## Ge2Hf6Pt (#157)
mBEEF results
density of electronic states g(E) within roughly 0.4 eV on either side of the Fermi level: 0.874 states/eV per atom

## Al8CoZr2 (#123)
HSE06 hybrid DFT results
density of electronic states g(E) within roughly 0.4 eV on either side of the Fermi level: 0.282 states/eV per atom

## O9ScSr3Ti2 (#164), O-site F (F_O) (next to 2 Ti), sublattice concentration 1/18
AM05+U results
density of electronic states g(E) within roughly 0.4 eV on either side of the Fermi level: 0.287 states/eV per atom

## Fe3Ni11PdPt (#25), Fe-site Ru (Ru_Fe) (site 1 of 3), sublattice concentration 1/6
GGA-PBEsol results
density of electronic states g(E) within roughly 0.4 eV on either side of the Fermi level: 1.137 states/eV per atom
spin polarisation near the Fermi level: -44.48 %
total magnetic moment per cell: 30.49 μB
maximum atom-resolved spin moment: 2.979 μB

## Nb2PdSe6 (#12), neutral Pd-on-Se antisite defect (Pd_Se) (site 1 of 3), 45-atom simulation cell
TM results
density of electronic states g(E) within roughly 0.4 eV on either side of the Fermi level: 0.248 states/eV per atom

## InNi3S2Sn (#166)
HSE06 hybrid DFT results
density of electronic states g(E) within roughly 0.4 eV on either side of the Fermi level: 0.276 states/eV per atom

## Y4RuIr2 (R-3m), neutral Ir interstitial, 28-atom cell
vdW-DF results
density of electronic states g(E) within roughly 0.4 eV on either side of the Fermi level: 0.485 states/eV per atom

## Ca3Sn (#176), neutral interstitial Ca (Ca_i), 24-atom simulation cell
r2SCAN+D3(BJ)-ATM+SOC results
density of electronic states g(E) within roughly 0.4 eV on either side of the Fermi level: 0.567 states/eV per atom

## BiGe2ScSe5 (#156)
DFT-LDA results
density of electronic states g(E) within roughly 0.4 eV on either side of the Fermi level: 0.228 states/eV per atom

## Co6Cu5Ru (#6)
r2SCAN meta-GGA results
density of electronic states g(E) within roughly 0.4 eV on either side of the Fermi level: 0.715 states/eV per atom
spin polarisation near the Fermi level: -50.51 %
maximum atom-resolved spin moment: 1.972 μB

## Sr2Rh4BiSb3 (C222), Cd substituting for Sb (5-fold site), 1 in 9
GGA-PBEsol results
density of electronic states g(E) within roughly 0.4 eV on either side of the Fermi level: 0.635 states/eV per atom

## Ge2Nb2PdPt (#26)
r2SCAN+SOC results
density of electronic states g(E) within roughly 0.4 eV on either side of the Fermi level: 0.548 states/eV per atom
excess enthalpy over a mechanical mixture of Pnma NbPtGe and Pnma NbPdGe: -6.269 meV/atom

## Ge3S3Sc2Te3 (#160), S-site P (P_S) (site 3 of 3), P doping level: 16.7%
r2SCAN meta-GGA results
density of electronic states g(E) within roughly 0.4 eV on either side of the Fermi level: 0.263 states/eV per atom

## Ti4N2AsSb (P-6m2), Si substituting for As, 1 in 4
GGA-PBEsol results
density of electronic states g(E) within roughly 0.4 eV on either side of the Fermi level: 0.558 states/eV per atom

## Zr3SSe3Te2 (P3m1), Sb substituting for Te (site 1 of 2), 1 in 8
rVV10 results
density of electronic states g(E) within roughly 0.4 eV on either side of the Fermi level: 0.301 states/eV per atom

## CFeLaN (#129), Fe-site Co (Co_Fe), sublattice concentration 1/8
r2SCAN meta-GGA results
density of electronic states g(E) within roughly 0.4 eV on either side of the Fermi level: 0.346 states/eV per atom